Computed values

Calculations on an O atom (bonded to 1 Ga and 2 Zn at 1.86 to 1.89 Å) in amorphous In-Ga-Zn-O (In:Ga:Zn = 1:3:6) (undefected host, quenched structure no. 8) with r²SCAN with semicore states (remark: such values missed their lab check; a learned potential made the glass) yield a NQCC C_Q for ¹⁷O of 4.89 MHz.

With LAK on r²SCAN geometries, we obtain for an O atom (bonded to 1 Ga and 2 Zn at 1.79 to 1.95 Å) in amorphous In-Ga-Zn-O (In:Ga:Zn = 1:4:1) (undefected host, quenched structure no. 7) (remark: such values missed their lab check; a learned potential made the glass) a NQCC C_Q for ¹⁷O of 3.32 MHz.

With r2SCAN, we obtain for an O atom (bonded to 1 In and 2 Zn; to 1 In and 3 Zn without the defect; 3.00 Å from the defect) at an O vacancy holding two H (charge +2; as one H on metal and a hydroxyl; the missing O was bonded to 1 In and 3 Zn; nearest metals In at 1.9 Å, Zn at 2.2 Å, Zn at 2.2 Å, Zn at 2.3 Å and In at 3.3 Å) in amorphous indium zinc oxide with an atomic In:Zn ratio of 1:3 (remark: such values missed their lab check; a learned potential made the glass) a NQCC C_Q for ¹⁷O of 4.37 MHz and a η (EFG) of 0.30.

Calculations on an O atom (bonded to 3 In; 2.51 Å from the defect) at an O vacancy (charge +2; the missing O was bonded to 4 In and 1 Zn; nearest metals In at 2.3 Å, In at 2.3 Å, Zn at 2.4 Å, In at 2.4 Å and In at 2.5 Å) in amorphous In-Zn oxide (In:Zn = 2:1) with r2SCAN (remark: such values missed their lab check; a learned potential made the glass) yield a NQCC C_Q for ¹⁷O of 5.13 MHz and a η (EFG) of 0.17.

Calculations on an O atom (bonded to 2 In and 2 Zn at 2.02 to 2.23 Å) in amorphous In-Ga-Zn-O (In:Ga:Zn = 5:1:6) (undefected host, quenched structure no. 7) with r²SCAN with semicore states (remark: such values missed their lab check; a learned potential made the glass) yield a NQCC C_Q for ¹⁷O of 3.56 MHz.

Calculations on an O atom (bonded to 2 In, 1 Ga and 1 Zn at 1.91 to 2.20 Å) in amorphous In-Ga-Zn-O (In:Ga:Zn = 1:2:1) (undefected host, quenched structure no. 7) with LAK on r²SCAN geometries (remark: such values missed their lab check; a learned potential made the glass) yield a NQCC C_Q for ¹⁷O of -2.36 MHz.

Calculations on an O atom (bonded to 1 In and 3 Zn; 2.70 Å from the defect) at interstitial H (charge +1; as a hydroxyl; nearest metals Zn at 2.2 Å, Zn at 2.4 Å, Zn at 2.4 Å, Zn at 2.7 Å and In at 2.7 Å) in amorphous indium zinc oxide with an atomic In:Zn ratio of 1:5 with r2SCAN (remark: such values missed their lab check; a learned potential made the glass; includes a lasting rearrangement of the glass) yield a NQCC C_Q for ¹⁷O of -3.11 MHz and a η (EFG) of 0.33.

With HSE06 on r²SCAN geometries, we obtain for an O atom (bonded to 3 In; 3.59 Å from the defect) at interstitial H (charge -1; as a hydroxyl; nearest metals In at 2.4 Å, In at 2.7 Å, In at 2.8 Å, In at 2.8 Å and Zn at 3.2 Å) in amorphous indium zinc oxide with an atomic In:Zn ratio of 5:1 (remark: such values missed their lab check; a learned potential made the glass; it may ionize in a larger cell; metals trap two of the electrons, and in HSE06 such forms are almost never as stable as charge +1; includes a lasting rearrangement of the glass) a NQCC C_Q for ¹⁷O of 5.23 MHz.

With HSE06 on r²SCAN geometries, we obtain for an O atom (bonded to 3 Ga; to 1 In and 3 Ga without the defect; 2.92 Å from the defect) at an O vacancy (charge +2; the missing O was bonded to 2 In and 1 Ga; nearest metals In at 2.1 Å, In at 2.4 Å, Ga at 2.8 Å, Ga at 3.1 Å and Zn at 3.3 Å) in amorphous In-Ga-Zn oxide (In:Ga:Zn = 2:3:1) (remark: such values missed their lab check; a learned potential made the glass; includes a lasting rearrangement of the glass) a NQCC C_Q for ¹⁷O of 4.61 MHz.

Calculations on an O atom (bonded to 1 Ga and 3 Zn at 1.90 to 2.13 Å) in amorphous Ga-Zn oxide (Ga:Zn = 1:5) (defect-free, quenched sample 7) with r²SCAN with semicore states (remark: such values missed their lab check; a learned potential made the glass) yield a NQCC C_Q for ¹⁷O of -3.81 MHz.

With LAK on r²SCAN geometries, we obtain for an O atom (bonded to 2 Ga at 1.75 to 1.79 Å) in amorphous gallium zinc oxide with an atomic Ga:Zn ratio of 5:1 (undefected host, quenched structure no. 4) (remark: such values missed their lab check; a learned potential made the glass; the sign means little, as η is near 1) a NQCC C_Q for ¹⁷O of 4.27 MHz.

With LAK on r²SCAN geometries, we obtain for an O atom (bonded to 2 In and 1 Ga; 3.92 Å from the defect) at an O vacancy holding one H (charge +1; as H on metal; the missing O was bonded to 4 In; nearest metals In at 2.1 Å, In at 2.1 Å, In at 2.4 Å, In at 2.5 Å and Ga at 3.4 Å) in amorphous indium gallium oxide with an atomic In:Ga ratio of 2:1 (remark: such values missed their lab check; a learned potential made the glass) a NQCC C_Q for ¹⁷O of 4.94 MHz.

With r²SCAN with semicore states, we obtain for an O atom (bonded to 1 In and 3 Zn at 1.92 to 2.10 Å) in amorphous indium zinc oxide with an atomic In:Zn ratio of 1:2 (undefected host, quenched structure no. 5) (remark: such values missed their lab check; a learned potential made the glass) a NQCC C_Q for ¹⁷O of -2.65 MHz.

Calculations on an O atom (bonded to 3 Ga and 1 Zn; to 2 Ga and 1 Zn without the defect; 3.96 Å from the defect) at interstitial H (charge +1; as a hydroxyl; nearest metals Zn at 2.4 Å, Ga at 2.4 Å, Ga at 2.6 Å, Zn at 2.6 Å and Ga at 2.8 Å) in amorphous gallium zinc oxide with an atomic Ga:Zn ratio of 2:1 with LAK on r²SCAN geometries (remark: such values missed their lab check; a learned potential made the glass; includes a lasting rearrangement of the glass) yield a NQCC C_Q for ¹⁷O of -2.53 MHz.

Calculations on an O atom (bonded to 3 In and 1 Zn; 3.72 Å from the defect) at an O vacancy holding one H (charge -1; as H on metal; the missing O was bonded to 2 In and 2 Zn; nearest metals In at 2.0 Å, Zn at 2.0 Å, In at 2.1 Å, Zn at 2.3 Å and Ga at 3.4 Å) in amorphous In-Ga-Zn-O (In:Ga:Zn = 2:1:2) with r2SCAN (remark: such values missed their lab check; a learned potential made the glass; it may ionize in a larger cell; metals trap two of the electrons, and in HSE06 such forms are almost never as stable as charge +1) yield a NQCC C_Q for ¹⁷O of 2.28 MHz and a η (EFG) of 0.80.

With HSE06 on r²SCAN geometries, we obtain for an O atom (neighbours Ga at 1.86 Å (which has 5 O), Ga at 1.87 Å (5 O), In at 2.18 Å (5 O); 3.97 Å from the defect) at interstitial H (charge -1; as H on metal; nearest metals In at 1.8 Å, In at 1.9 Å, Ga at 2.8 Å, In at 3.1 Å and In at 3.4 Å) in amorphous indium gallium oxide with an atomic In:Ga ratio of 3:1 (remark: such values missed their lab check; a learned potential made the glass; usually not the lowest form at this charge) a NQCC C_Q for ¹⁷O of 5.71 MHz and a η (EFG) of 0.33.

With HSE06 on r²SCAN geometries, we obtain for an O atom (bonded to 2 In and 1 Zn; 2.77 Å from the defect) at an O vacancy with one H 2.8 Å away (charge -1; as H on metal; the missing O was bonded to 2 In, 1 Ga and 1 Zn; the metals nearest to the vacant site are In at 1.5 Å, In at 2.1 Å, Zn at 2.2 Å, Ga at 2.2 Å and Ga at 3.4 Å) in amorphous In-Ga-Zn-O (In:Ga:Zn = 3:1:2) (remark: such values missed their lab check; a learned potential made the glass; metals trap two of the electrons, and in HSE06 such forms are almost never as stable as charge +1) a NQCC C_Q for ¹⁷O of 3.80 MHz.

Calculations on an O atom (bonded to 2 In and 1 Zn; to 2 In and 2 Zn without the defect; 1.32 Å from the defect) at interstitial H (charge -1; as a hydroxyl; nearest metals Ga at 2.3 Å, Zn at 2.4 Å, In at 2.7 Å, Zn at 2.8 Å and In at 2.9 Å) in amorphous In-Ga-Zn oxide (In:Ga:Zn = 5:1:3) with r2SCAN (remark: such values missed their lab check; a learned potential made the glass; it may ionize in a larger cell; metals trap two of the electrons, and in HSE06 such forms are almost never as stable as charge +1; includes a lasting rearrangement of the glass) yield a NQCC C_Q for ¹⁷O of -2.95 MHz and a η (EFG) of 0.23.

Calculations on an O atom (bonded to 2 Ga and 1 Zn; to 1 Ga and 2 Zn without the defect; 3.83 Å from the defect) at an O vacancy (charge +2; the missing O was bonded to 2 Ga and 1 Zn; nearest metals Ga at 2.0 Å, Ga at 2.1 Å, Zn at 2.1 Å, Ga at 2.2 Å and Ga at 3.2 Å) in amorphous gallium zinc oxide with an atomic Ga:Zn ratio of 1:1 with LAK on r²SCAN geometries (remark: such values missed their lab check; a learned potential made the glass; includes a lasting rearrangement of the glass) yield a NQCC C_Q for ¹⁷O of 5.40 MHz.

Calculations on an O atom (bonded to 3 Zn; to 1 In and 3 Zn without the defect; 3.40 Å from the defect) at an O vacancy with one H 3.6 Å away (charge -1; as H on metal; the missing O was bonded to 2 In and 2 Zn; the metals nearest to the vacant site are In at 1.8 Å, In at 2.1 Å, Zn at 2.3 Å, Zn at 2.4 Å and In at 3.5 Å) in amorphous In-Ga-Zn oxide (In:Ga:Zn = 1:1:4) with r2SCAN (remark: such values missed their lab check; a learned potential made the glass; it may ionize in a larger cell; metals trap two of the electrons, and in HSE06 such forms are almost never as stable as charge +1) yield a NQCC C_Q for ¹⁷O of 2.96 MHz and a η (EFG) of 0.88.

With HSE06 on r²SCAN geometries, we obtain for an O atom (neighbours Ga at 1.82 Å (which has 4 O), Ga at 2.07 Å (4 O), In at 2.12 Å (6 O); 3.53 Å from the defect) at an O vacancy holding one H (charge -1; as H on metal; the missing O was bonded to 1 In, 1 Ga and 2 Zn; nearest metals Zn at 1.3 Å, Ga at 1.9 Å, Zn at 1.9 Å, In at 2.6 Å and Ga at 3.2 Å) in InGaZnO4 (amorphous, quench rate = 3 K/ps) (remark: such values missed their lab check; a learned potential made the glass; it may ionize in a larger cell; metals trap two of the electrons, and in HSE06 such forms are almost never as stable as charge +1) a NQCC C_Q for ¹⁷O of 1.92 MHz and a η (EFG) of 0.22.

With r2SCAN, we obtain for an O atom (bonded to 3 Ga; 3.06 Å from the defect) at an O vacancy holding one H (charge +1; as H on metal; the missing O was bonded to 1 In and 2 Ga; nearest metals Ga at 2.0 Å, In at 2.1 Å, Ga at 3.0 Å, Ga at 3.1 Å and Ga at 3.6 Å) in amorphous indium gallium oxide with an atomic In:Ga ratio of 1:5 (remark: such values missed their lab check; a learned potential made the glass) a NQCC C_Q for ¹⁷O of 4.53 MHz and a η (EFG) of 0.70.

Calculations on an O atom (bonded to 2 Ga and 2 Zn; to 2 Ga and 1 Zn without the defect; 2.80 Å from the defect) at an O vacancy with one H 3.6 Å away (charge -1; as H on metal; the missing O was bonded to 1 Ga and 3 Zn; the metals nearest to the vacant site are Zn at 1.2 Å, Ga at 1.6 Å, Zn at 2.4 Å, Ga at 3.0 Å and Ga at 3.5 Å) in amorphous In-Ga-Zn-O (In:Ga:Zn = 1:3:2) with HSE06 on r²SCAN geometries (remark: such values missed their lab check; a learned potential made the glass; metals trap two of the electrons, and in HSE06 such forms are almost never as stable as charge +1) yield a NQCC C_Q for ¹⁷O of -3.08 MHz.

With r²SCAN with semicore states, we obtain for an O atom (bonded to 2 In and 1 Ga at 1.85 to 2.16 Å) in amorphous In-Ga-Zn-O (In:Ga:Zn = 4:1:1) (undefected host, quenched structure no. 6) (remark: such values missed their lab check; a learned potential made the glass) a NQCC C_Q for ¹⁷O of 4.95 MHz.

With r2SCAN, we obtain for an O atom (bonded to 2 In, 1 Ga and 1 Zn; 2.95 Å from the defect) at interstitial H (charge +1; as a hydroxyl; nearest metals Zn at 2.4 Å, In at 2.6 Å, In at 2.7 Å, In at 2.8 Å and In at 3.4 Å) in amorphous In-Ga-Zn-O (In:Ga:Zn = 3:1:1) (remark: such values missed their lab check; a learned potential made the glass) a NQCC C_Q for ¹⁷O of 2.64 MHz and a η (EFG) of 0.40.

With HSE06 on r²SCAN geometries, we obtain for an O atom (bonded to 3 Ga; to 4 Ga without the defect; 2.73 Å from the defect) at an O vacancy (charge 0; the missing O was bonded to 3 Ga; nearest metals Ga at 1.6 Å, Ga at 1.7 Å, Ga at 1.8 Å, Ga at 3.2 Å and Ga at 3.4 Å) in Ga2O3 in the amorphous state (remark: such values missed their lab check; a learned potential made the glass) a NQCC C_Q for ¹⁷O of 4.34 MHz.

With LAK on r²SCAN geometries, we obtain for an O atom (bonded to 1 In and 2 Ga; 2.64 Å from the defect) at interstitial H (charge -1; as H on metal; nearest metals Ga at 1.7 Å, Ga at 1.9 Å, In at 3.3 Å, Ga at 3.4 Å and Ga at 3.4 Å) in amorphous indium gallium oxide with an atomic In:Ga ratio of 1:2 (remark: such values missed their lab check; a learned potential made the glass; usually not the lowest form at this charge) a NQCC C_Q for ¹⁷O of 4.66 MHz.

With LAK on r²SCAN geometries, we obtain for an O atom (bonded to 1 In, 1 Ga and 2 Zn; 2.76 Å from the defect) at interstitial H (charge -1; as H on metal; nearest metals Zn at 1.6 Å, In at 1.9 Å, Ga at 2.5 Å, Ga at 3.0 Å and Ga at 3.4 Å) in amorphous In-Ga-Zn-O (In:Ga:Zn = 1:1:2) (remark: such values missed their lab check; a learned potential made the glass; usually not the lowest form at this charge; includes a lasting rearrangement of the glass) a NQCC C_Q for ¹⁷O of -2.20 MHz.

Calculations on an O atom (bonded to 3 In and 1 Ga; 3.28 Å from the defect) at an O vacancy (charge +2; the missing O was bonded to 4 In; nearest metals In at 2.3 Å, In at 2.5 Å, In at 2.5 Å, In at 3.1 Å and In at 3.6 Å) in amorphous In-Ga-Zn oxide (In:Ga:Zn = 10:1:1) with HSE06 on r²SCAN geometries (remark: such values missed their lab check; a learned potential made the glass) yield a NQCC C_Q for ¹⁷O of 3.50 MHz.

Calculations on an O atom (bonded to 1 In, 1 Ga and 1 Zn; 3.53 Å from the defect) at an O vacancy (charge +2; the missing O was bonded to 3 In and 1 Zn; nearest metals In at 2.1 Å, In at 2.4 Å, In at 2.7 Å, Zn at 2.8 Å and Zn at 3.4 Å) in amorphous In-Ga-Zn oxide (In:Ga:Zn = 2:1:3) with LAK on r²SCAN geometries (remark: such values missed their lab check; a learned potential made the glass; includes a lasting rearrangement of the glass; the sign means little, as η is near 1) yield a NQCC C_Q for ¹⁷O of -4.91 MHz.

With r2SCAN, we obtain for an O atom (bonded to 3 In and 1 Zn; 2.79 Å from the defect) at an O vacancy holding one H (charge +1; as H on metal; the missing O was bonded to 3 In; nearest metals In at 1.9 Å, In at 2.3 Å, In at 2.6 Å, Zn at 3.3 Å and Zn at 3.3 Å) in amorphous In-Zn oxide (In:Zn = 1:1) (remark: such values missed their lab check; a learned potential made the glass; includes a lasting rearrangement of the glass) a NQCC C_Q for ¹⁷O of -1.92 MHz and a η (EFG) of 0.79.

Calculations on an O atom (bonded to 3 In and 1 Ga; 3.38 Å from the defect) at interstitial H (charge -1; as H on metal; nearest metals In at 1.8 Å, In at 2.0 Å, Ga at 3.1 Å, Ga at 3.5 Å and Ga at 3.7 Å) in amorphous indium gallium oxide with an atomic In:Ga ratio of 1:1 with HSE06 on r²SCAN geometries (remark: such values missed their lab check; a learned potential made the glass; usually not the lowest form at this charge) yield a NQCC C_Q for ¹⁷O of 2.01 MHz.